Formula, Space group, System, Theory, Remark, Principal value of A(⁶⁹Ga) closest to zero [MHz], Intermediate-magnitude principal value of the ⁶⁹Ga hyperfine tensor [MHz], Largest-magnitude principal value of the ⁶⁹Ga hyperfine tensor [MHz]
beta-Ga2O3, C2/m, "Al on Ga's site next to Mg on Ga's site, charge 0, spin 1/2, on the Ga site with 6 O at a mean 2.00 Å and the Ga site with 6 O at a mean 2.00 Å, about C1 symmetry, nucleus: Ga with 4 O at 1.81 to 1.93 Å, 1.93 Å from the atom with the most spin", DFT-HSE06, the isotropic part lacks core polarization, -68.7, -73.3, -76.7
wurtzite GaN, #186, "complex formed by In on the Ga site and Mn on the Ga site, charge +2, spin 1, about C1 symmetry, nucleus: Ga with 4 N at 1.92 to 2.04 Å, 3.24 Å from the atom with the most spin, mean of 2 alike", DFT-HSE06, the isotropic part lacks core polarization, 24.2, 24.4, 29.8